Computed values

[PBE] In3AlO6 in R3, -1.2% biaxial strain in the (0001) plane: electron effective mass = 0.20 m_e
[PBEsol] HfSi3O8 in Immm, #71: electron effective mass = 0.80 m_e
[rev-vdW-DF2] Ge2NF in Aem2, #39: electron effective mass = 0.30 m_e
[PBEsol] MgCdZnO3 in Cm, #8: electron effective mass = 0.18 m_e
[GLLB-SC] Sn2Ge2Se5S3, sheet, +1.2% biaxial strain in its plane: electron effective mass = 0.38 m_e
[rVV10] MgSnO2 in P4mm, #99: electron effective mass = 0.53 m_e
[WC] barium manganate(V) (Ba3Mn2O8) in R-3m, #166: electron effective mass = 1.63 m_e
[r²SCAN] Na2PtC2 in P-3m1: electron effective mass = 0.16 m_e
[PBE] KInTe2 in I4/mcm, #140: electron effective mass = 0.30 m_e
[PBE] Ag3VO4 in C2/c, +3% biaxial strain in the (001) plane: electron effective mass = 1.43 m_e
[PBE+D3(BJ)] WMo3S4Se4 in Pm, #6 (remark: doubtful): electron effective mass = 0.65 m_e
[PBEsol] Sc3Ga2AlN6 in Cm, #8, -0.8% biaxial strain in the (100) plane: electron effective mass = 0.32 m_e
[PBEsol] Li2BiAsO6 in R3, #146: electron effective mass = 0.47 m_e
[PBEsol] aluminum selenide (Al2Se3) in R3, #146: electron effective mass = 0.18 m_e
[PBEsol] ordered GaSe0.75S0.25, 2D sheet: electron effective mass = 0.21 m_e
[WC] In2ScAlN4 in Cm, #8, +2% uniaxial strain along [100], other dimensions held: electron effective mass = 0.18 m_e